DFT results

monoclinic AlGaCu2Se4 [Pc] by r²SCAN -> ΔEf -0.66 eV atom⁻¹
NbVO4 [P-421m] by r²SCAN+U -> ΔEf -2.83 eV atom⁻¹
triclinic Al2Fe3Si3 [P-1] by r²SCAN -> ΔEf -0.29 eV atom⁻¹
monoclinic In2Bi5O12 [C2/m] by r²SCAN -> ΔEf -1.27 eV atom⁻¹
trigonal Zn4SrBaP4 [P-3m1] by r²SCANh -> ΔEf -0.84 eV atom⁻¹
chalcopyrite zinc germanium diarsenide by r²SCAN+rVV10 -> ΔEf -0.22 eV atom⁻¹; vs observed: formation enthalpy = -73.2 kJ/mol
tetragonal AlScMg12Li2O16 [P4/mmm] by r²SCAN+rVV10 -> ΔEf -3.04 eV atom⁻¹
monoclinic VRuO4 [P2/c] by r²SCAN -> ΔEf -1.56 eV atom⁻¹
orthorhombic MgSi2O5 [Cmme] by r²SCAN -> ΔEf -3.01 eV atom⁻¹
monoclinic Al8Fe6Si3Te8 [P2/c] by r²SCAN -> ΔEf -0.32 eV atom⁻¹
orthorhombic BiAuK2 [Cmcm] by r²SCAN+rVV10 -> ΔEf -0.49 eV atom⁻¹
TiGeAs [P4/nmm] by PBEsol -> ΔEf -0.62 eV atom⁻¹